Calculated properties

Q: What does r²SCAN give for the CuTh₂(PO₄)₃ (100) surface (space group #15) (half a plane of O termination above P, from the bulk band edges)?
A: The ionization energy is 5.68 eV.

Q: What does r²SCAN with HSE06 band edges give for a Ca antisite on the Sn site in perovskite CaSnO₃ (remark: further charges may be stable)?
A: The emission width at 300 K (electron capture at charge -1) is 0.67 eV.

Q: What does r²SCAN+rVV10 give for NaTaOCl₄ (space group #5)?
A: The energy above hull is 14 meV/atom, the cohesive energy is 4.60 eV/atom, the density is 3.86 g/cm³ and the formation energy with spin-orbit coupling is -2.086 eV/atom.

Task: estimate the r²SCAN+rVV10 with HSE06 band edges result for H in an interstitial position in TeSe (space group #1).
Answer: transition level above valence band (+1/-1) 0.74 eV and transition level below conduction band (+1/-1) 0.27 eV

Q: What does r²SCAN give for the (001) surface of RuMo2S4 (space group P-1) (ending in S over S and Ru)?
A: The tensile surface stress averaged over directions is 0.2 N/m.

Task: estimate the r²SCAN+rVV10 with HSE06 band edges result for an As antisite on the Al site in ordered In₀.₅Al₀.₅As (space group #160) (at the chemical potential limit most favorable to the defect).
Answer: formation energy with Fermi level in mid gap 1.40 eV

Task: estimate the r²SCAN+rVV10 result for the Cs₃HgBr₅ (011) surface (space group #62) (Br termination above Br and Hg, from the bulk band edges).
Answer: ionization energy 6.75 eV

Task: estimate the r²SCAN+U result for the CuNi₂(PO₄)₂ (010) surface (space group #14) (O (out of PO₂) termination above PO (out of PO₂), Ni, O, O, Cu, O, O, Ni and PO₂).
Answer: filled surface states above valence top 0.97 eV and tensile surface stress averaged over directions 1.7 N/m

Task: estimate the r²SCAN result for the NiIr (100) surface (space group #12) (NiIr termination above NiIr).
Answer: tensile surface stress averaged over directions 4.0 N/m

Task: estimate the r²SCAN+rVV10 with HSE06 band edges result for the B vacancy in RbBSe₃ (space group #14) (remark: further charges may be stable).
Answer: transition level above valence band (0/-1) 0.96 eV, transition level below conduction band (0/-1) 1.54 eV, transition level above valence band (-1/-2) 1.84 eV, transition level below conduction band (-1/-2) 0.66 eV, transition level above valence band (-2/-3) 2.12 eV and transition level below conduction band (-2/-3) 0.38 eV

Task: estimate the HSE result for H in an interstitial position neighboring substitutional O on the N site in GaN.
Answer: net spin moment (charge +2) 0 μB and net spin moment (charge 0) 0 μB

Task: estimate the r²SCAN with HSE06 band edges result for substitutional N on the O site in Ca₂BiGaO₆ (space group #14) (4e Wyckoff site, (x, y, z) = (0.36, 0.21, 0.05)).
Answer: unpaired electrons (charge +3) 0.00, unpaired electrons (charge +2) 1, unpaired electrons (charge +1) 0.00, unpaired electrons (charge 0) 1 and unpaired electrons (charge -1) 0.00

Q: What does HSE give for the Pt vacancy in Mg₂Pt₃O₈ (space group #12) (2a position with (x, y, z) = (0, 0, 0)) (remark: further charges may be stable)?
A: The transition level above valence band (0/-1) is 0.69 eV, the transition level below conduction band (0/-1) is 2.35 eV, the transition level above valence band (-1/-2) is 0.85 eV, the transition level below conduction band (-1/-2) is 2.19 eV, the transition level above valence band (-2/-3) is 2.32 eV and the transition level below conduction band (-2/-3) is 0.72 eV.

Q: What does r²SCAN with HSE06 band edges give for substitutional F on the O site in Mg₂Ti₃O₈ (space group #186) (direct coordinates 0.16 0.84 0.27, Wyckoff symbol 6c) (remark: further charges may be stable)?
A: The zero phonon line (hole capture at charge 0) is 3.56 eV, the relaxation energy (hole capture at charge 0) is 0.76 eV, the mean phonon energy (hole capture at charge 0) is 75 meV, the lower bound on the Huang Rhys factor (hole capture at charge 0) is 10.1, the classical barrier to nonradiative capture (hole capture at charge 0) is 2.58 eV and the emission peak if radiative (hole capture at charge 0) is 2.80 eV.

Task: estimate the r²SCAN with HSE06 band edges result for substitutional La on the Sr site in Sr₃B₆O₁₁F₂ (space group #4) (2a position with (x, y, z) = (0.45, 0.16, 0.95)).
Answer: emission width at 300 K (hole capture at charge 0) 1.11 eV

Q: What does r²SCAN give for an isolated Y impurity in Ca₅Ir₃O₁₂ (space group #189) (remark: it replaces Ca; with a chemical potential of -5.61 eV for the replaced atom)?
A: The heat of solution from its element is -7.91 eV.

Task: estimate the HSE result for the (100) surface of Sr2SeS (space group P4/mmm) (ending in half a plane of SrS over SrSe, from the bulk band edges).
Answer: electron affinity 1.74 eV

Task: estimate the r²SCAN with HSE06 band edges result for the Mo vacancy in Mg₃MoN₄ (space group #31) (chemical potential limit: equilibrium with host decomposition phases) (remark: further charges may be stable).
Answer: formation energy with Fermi level at valence band top (charge +4) 2.73 eV, formation energy with Fermi level at valence band top (charge +3) 2.69 eV, formation energy with Fermi level at valence band top (charge +2) 2.77 eV, formation energy with Fermi level at valence band top (charge +1) 4.77 eV, formation energy with Fermi level at valence band top (charge 0) 7.47 eV and formation energy with Fermi level at valence band top (charge -1) 10.76 eV

Task: estimate the r²SCAN+rVV10 result for a random substitutional alloy of As₂S₁.₈₇₅O₁.₁₂₅ (space group #14) (remark: The cell didn't keep the structure that is given, since its atoms moved up to 1.7 Å from their sites and it was strained by 7%, so its values are those of a distorted form).
Answer: formation energy -0.52 eV per atom

Q: What does r²SCAN give for the D019 Ti₃Al (101̄1) surface (TiAl termination above 2 Ti)?
A: The tensile surface stress averaged over directions is 1.5 N/m.

Q: What does r²SCAN+rVV10 give for the neutral Pm vacancy in Nd₄PmTm₃Se₈ (space group #166) (Pm-rich limit)?
A: The unrelaxed formation energy is 1.39 eV.

Q: What does r²SCAN with HSE06 band edges give for an O self-interstitial in Ca₂B₆O₁₁ (space group #14) (at the chemical potential limit most favorable to the defect) (remark: further charges may be stable)?
A: The formation energy with Fermi level in mid gap is 1.22 eV.

Task: estimate the r²SCAN with HSE06 band edges result for substitutional F on the S site in Sm₂Ti₂O₅S₂ (space group #139) (remark: 4f levels left out).
Answer: transition level below conduction band (+1/0) 0.01 eV

Task: estimate the r²SCAN result for the La₄NiSn₈ (001) surface (space group #25) (Sn termination above La, 2 Sn, La, Sn, Sn, La and Ni and, on the other side, Sn termination above La).
Answer: mean surface energy 0.93 J/m² and mean tensile surface stress averaged over directions -1.1 N/m